First-principles data

compound; system; theory; result
formation of cyclo[CH₂CH₂CH₂CHCHCH]* and H* from cyclo[CH₂CH₂CH₂CH₂CHCH]* on the Ru(0001) facet; -; rev-vdW-DF2; "C–H distance in the transition state, breaking bond 1.45 Å; imaginary frequency of the transition state (magnitude, rigid slab) 762 cm-1; q_Bader(ads) at the TS -0.23 e; ZPE correction to E_a,fwd -0.13 eV"
the reaction CH3C(CH2)OH* → CH3C(CH)OH* + H* on Rh(111); -; rev-vdW-DF2; "C–H distance in the transition state, breaking bond 1.59 Å; imaginary frequency of the transition state (magnitude, rigid slab) 800 cm-1; q_Bader(ads) at the TS -0.13 e; ZPE correction to E_a,fwd -0.14 eV"
loss of one H atom from adsorbed CH₃C(CH₃)N to the Mo(111) surface, leaving CH₃C(CH₂)N* and H*; -; rev-vdW-DF2; "C–H distance in the transition state, breaking bond 1.53 Å; imaginary frequency of the transition state (magnitude, rigid slab) 983 cm-1; q_Bader(ads) at the TS -1.07 e; ZPE correction to E_a,fwd -0.12 eV"
reaction Ir(acac)(CO)2* + O* → Ir(CH3C(O)CC(CH3)O)(CO)2* + OH* on Ir(111) precovered with 7.4 O per nm²; 1.61 nm² cell, acac: acetylacetonate; rev-vdW-DF2; "C–H distance in the transition state, breaking bond 1.53 Å; length of the forming H-O bond in the transition state 1.15 Å; imaginary frequency of the transition state (magnitude, rigid slab) 985 cm-1; q_Bader(ads) at the TS -0.58 e; ZPE correction to E_a,fwd -0.18 eV"